amorphous 37Al2O3·63HfO2 by r2SCAN (remark: a learned potential made the glass) -> static dielectric constant 13.8
amorphous Al84Mg16 oxide by r2SCAN (remark: a learned potential made the glass) -> static dielectric constant 8.59
amorphous 63HfO2·25.3Al2O3·11.6Nb2O5 by r²SCAN with HSE06's shift (remark: a learned potential made the glass) -> computed Tauc gap 4.33 eV, refractive index at 633 nm 2.009
a-Al0.5Si0.45Zr0.05O1.006N0.496 by r²SCAN+rVV10 (remark: a learned potential made the glass) -> density 3.061 g/cm³, Young's modulus 163 GPa, mean coordination of the cations 4.33, mean bond length 1.796 Å, formation energy -2.42 eV/atom
a-Hf0.85Si0.15O1.405N0.396 by r2SCAN (remark: a learned potential made the glass) -> static dielectric constant 18.8
amorphous 40.7SnO2·27.5ZnO·22SiO2·9.9Ga2O3 by r²SCAN+rVV10 (remark: a learned potential made the glass) -> density 5.293 g/cm³, Young's modulus 101 GPa, mean coordination of the cations 4.95, mean bond length 1.953 Å, formation energy -2.02 eV/atom
amorphous 61ZrO2·22Ta2O5·17.1HfO2 by r²SCAN with HSE06's shift (remark: a learned potential made the glass) -> computed Tauc gap 4.90 eV, refractive index at 633 nm 2.155
a-Si0.51Al0.38La0.11O0.859N0.597 by r2SCAN (remark: a learned potential made the glass) -> static dielectric constant 10.7
a-Sn15Ge13As22Se50 by r²SCAN with HSE06's shift (remark: a learned potential made the glass) -> refractive index at 1550 nm 3.252
a-Ge37Si24Se39 by r²SCAN+rVV10 (remark: a learned potential made the glass) -> density 4.187 g/cm³, Young's modulus 44.7 GPa, mean coordination 3.22, mean bond length 2.408 Å, formation energy -0.0865 eV/atom
a-As7Se60S33 by r²SCAN with HSE06's shift (remark: a learned potential made the glass; this method failed a lab check: Tauc gap, between like materials) -> computed Tauc gap 1.75 eV
amorphous 89Al2O3·11La2O3 by r²SCAN with HSE06's shift (remark: a learned potential made the glass) -> refractive index at 633 nm 1.731